Crystal; Space group; Functional; Result
MgMoF6; R-3; r2SCAN+U; "rms displacement at 298 K (Mg, c) 0.097 Å; rms displacement at 298 K (Mg, perpendicular to c) 0.108 Å; rms displacement at 298 K (Mo, c) 0.087 Å; rms displacement at 298 K (Mo, perpendicular to c) 0.098 Å; rms displacement at 298 K (F, c) 0.131 Å; rms displacement at 298 K (F, perpendicular to c) 0.131 Å"
CaNi2F6; P-31m; r2SCAN+U; "rms displacement at 298 K (Ca, c) 0.080 Å; rms displacement at 298 K (Ca, perpendicular to c) 0.090 Å; rms displacement at 298 K (Ni, c) 0.093 Å; rms displacement at 298 K (Ni, perpendicular to c) 0.079 Å; rms displacement at 298 K (F, c) 0.115 Å; rms displacement at 298 K (F, perpendicular to c) 0.105 Å"
Cu2ZnSiS4; Pmn21; r2SCAN; "rms displacement at 298 K (Si, a) 0.081 Å; rms displacement at 298 K (Si, b) 0.081 Å; rms displacement at 298 K (Si, c) 0.078 Å; rms displacement at 298 K (S, a) 0.089 Å; rms displacement at 298 K (S, b) 0.087 Å; rms displacement at 298 K (S, c) 0.084 Å"
BaYCo2O5; P1; r2SCAN+U; "rms displacement at 298 K (Co, a) 0.072 Å; rms displacement at 298 K (Co, b) 0.068 Å; rms displacement at 298 K (Co, c) 0.069 Å; rms displacement at 298 K (O, a) 0.096 Å; rms displacement at 298 K (O, b) 0.084 Å; rms displacement at 298 K (O, c) 0.084 Å"
CaGa2As2; P63/mmc; r2SCAN; "rms displacement at 298 K (Ca, c) 0.106 Å; rms displacement at 298 K (Ca, perpendicular to c) 0.097 Å; rms displacement at 298 K (Ga, c) 0.093 Å; rms displacement at 298 K (Ga, perpendicular to c) 0.095 Å; rms displacement at 298 K (As, c) 0.093 Å; rms displacement at 298 K (As, perpendicular to c) 0.085 Å"
MnFeB3; Cmcm; r2SCAN; "rms displacement at 298 K (Mn, a) 0.060 Å; rms displacement at 298 K (Mn, b) 0.059 Å; rms displacement at 298 K (Mn, c) 0.057 Å; rms displacement at 298 K (Fe, a) 0.058 Å; rms displacement at 298 K (Fe, b) 0.051 Å; rms displacement at 298 K (Fe, c) 0.062 Å"
InGa2N3; Cmc21; r2SCAN; "rms displacement at 298 K (N, a) 0.066 Å; rms displacement at 298 K (N, b) 0.066 Å; rms displacement at 298 K (N, c) 0.068 Å"
BaY2Ge3O10; P21/m; r2SCAN; "rms displacement at 298 K (Ge, a) 0.071 Å; rms displacement at 298 K (Ge, b) 0.080 Å; rms displacement at 298 K (Ge, c) 0.071 Å; rms displacement at 298 K (O, a) 0.097 Å; rms displacement at 298 K (O, b) 0.105 Å; rms displacement at 298 K (O, c) 0.102 Å"
monoclinic Cu2SiS3; -; r2SCAN; "rms displacement at 298 K (Cu, a) 0.123 Å; rms displacement at 298 K (Cu, b) 0.117 Å; rms displacement at 298 K (Cu, c) 0.118 Å; rms displacement at 298 K (Si, a) 0.081 Å; rms displacement at 298 K (Si, b) 0.082 Å; rms displacement at 298 K (Si, c) 0.082 Å"
Mg(NO3)2·2H2O; P21/c; r2SCAN+rVV10; "rms displacement at 298 K (Mg, a) 0.098 Å; rms displacement at 298 K (Mg, b) 0.114 Å; rms displacement at 298 K (Mg, c) 0.105 Å; rms displacement at 298 K (N, a) 0.111 Å; rms displacement at 298 K (N, b) 0.114 Å; rms displacement at 298 K (N, c) 0.105 Å"
Na3ScBr6; P-31c; r2SCAN+rVV10; "rms displacement at 298 K (Na, c) 0.183 Å; rms displacement at 298 K (Na, perpendicular to c) 0.177 Å; rms displacement at 298 K (Sc, c) 0.145 Å; rms displacement at 298 K (Sc, perpendicular to c) 0.147 Å; rms displacement at 298 K (Br, c) 0.172 Å; rms displacement at 298 K (Br, perpendicular to c) 0.173 Å"
ordered AlSb0.5As0.5; I-42d; r2SCAN+rVV10; "rms displacement at 298 K (Al, c) 0.097 Å; rms displacement at 298 K (Al, perpendicular to c) 0.098 Å; rms displacement at 298 K (Sb, c) 0.093 Å; rms displacement at 298 K (Sb, perpendicular to c) 0.091 Å; rms displacement at 298 K (As, c) 0.088 Å; rms displacement at 298 K (As, perpendicular to c) 0.091 Å"
Ru2Si; Pnma; r2SCAN; "rms displacement at 298 K (Ru, a) 0.059 Å; rms displacement at 298 K (Ru, b) 0.059 Å; rms displacement at 298 K (Ru, c) 0.058 Å; rms displacement at 298 K (Si, a) 0.082 Å; rms displacement at 298 K (Si, b) 0.065 Å; rms displacement at 298 K (Si, c) 0.072 Å"
Mn3Sb4(N2H4)2(OH)2S8; P-1; r2SCAN+rVV10; "rms displacement at 298 K (O, a) 0.119 Å; rms displacement at 298 K (O, b) 0.103 Å; rms displacement at 298 K (O, c) 0.121 Å; rms displacement at 298 K (N, a) 0.131 Å; rms displacement at 298 K (N, b) 0.114 Å; rms displacement at 298 K (N, c) 0.136 Å"
Cs2PdI2Br4; I4/mmm; r2SCAN+rVV10; "rms displacement at 298 K (Br, c) 0.182 Å; rms displacement at 298 K (Br, perpendicular to c) 0.144 Å"
CaSc2Te4; P2/m; r2SCAN+rVV10; "rms displacement at 298 K (Te, a) 0.099 Å; rms displacement at 298 K (Te, b) 0.098 Å; rms displacement at 298 K (Te, c) 0.104 Å"
Fe7Co; P4/mmm; r2SCAN; "rms displacement at 298 K (Fe, c) 0.066 Å; rms displacement at 298 K (Fe, perpendicular to c) 0.065 Å; rms displacement at 298 K (Co, c) 0.065 Å; rms displacement at 298 K (Co, perpendicular to c) 0.062 Å"
Cu2GaAlSe4; I-42m; r2SCAN; "rms displacement at 298 K (Cu, c) 0.128 Å; rms displacement at 298 K (Cu, perpendicular to c) 0.127 Å; rms displacement at 298 K (Ga, c) 0.098 Å; rms displacement at 298 K (Ga, perpendicular to c) 0.098 Å; rms displacement at 298 K (Al, c) 0.099 Å; rms displacement at 298 K (Al, perpendicular to c) 0.095 Å"
ScAlIrO6; P-31c; r2SCAN; "rms displacement at 298 K (Sc, c) 0.063 Å; rms displacement at 298 K (Sc, perpendicular to c) 0.070 Å; rms displacement at 298 K (Al, c) 0.071 Å; rms displacement at 298 K (Al, perpendicular to c) 0.059 Å; rms displacement at 298 K (Ir, c) 0.057 Å; rms displacement at 298 K (Ir, perpendicular to c) 0.047 Å"
Cu3VTeS3; R3m; r2SCAN; "rms displacement at 298 K (S, c) 0.097 Å; rms displacement at 298 K (S, perpendicular to c) 0.094 Å"
Zr5InPb3; P63/mcm; r2SCAN; "rms displacement at 298 K (Zr, c) 0.079 Å; rms displacement at 298 K (Zr, perpendicular to c) 0.080 Å; rms displacement at 298 K (In, c) 0.070 Å; rms displacement at 298 K (In, perpendicular to c) 0.079 Å; rms displacement at 298 K (Pb, c) 0.081 Å; rms displacement at 298 K (Pb, perpendicular to c) 0.077 Å"
Ag4P2S7; C2/c; r2SCAN; "rms displacement at 298 K (S, a) 0.126 Å; rms displacement at 298 K (S, b) 0.126 Å; rms displacement at 298 K (S, c) 0.128 Å"
MgMnP4O12; C2/c; r2SCAN+U; "rms displacement at 298 K (Mg, a) 0.085 Å; rms displacement at 298 K (Mg, b) 0.079 Å; rms displacement at 298 K (Mg, c) 0.086 Å; rms displacement at 298 K (Mn, a) 0.084 Å; rms displacement at 298 K (Mn, b) 0.086 Å; rms displacement at 298 K (Mn, c) 0.079 Å"
tetragonal yttrium oxide fluoride; P4/nmm; r2SCAN; "rms displacement at 298 K (Y, c) 0.065 Å; rms displacement at 298 K (Y, perpendicular to c) 0.066 Å; rms displacement at 298 K (O, c) 0.083 Å; rms displacement at 298 K (O, perpendicular to c) 0.070 Å; rms displacement at 298 K (F, c) 0.089 Å; rms displacement at 298 K (F, perpendicular to c) 0.115 Å"